We ran DFT-HSE06 on an O dangling bond (backed by one Si) with Cl in place of the O near the interface of SiO2 on Si(001) (model 2) (within non-crystalline SiO2, 3.8 Å from interface no. 2) (remark: one site in one model; its depth differs with its charge; not checked against measurements) and found that its passivation reaction energy (negative if exothermic) exchanging atoms with Cl2 molecules and O2 molecules (Fermi level at mid-gap of Si) is -0.12 eV.